In2S3 (Imm2), electrons in the conduction band / HSE06+SOC / Seebeck coefficient at 300 K and a carrier concentration of 1e+18 cm⁻³ -300 μV K⁻¹ / Seebeck coefficient at 300 K and a carrier concentration of 1e+19 cm⁻³ -126 μV K⁻¹ / Seebeck coefficient at 300 K and a carrier concentration of 1e+20 cm⁻³ -34 μV K⁻¹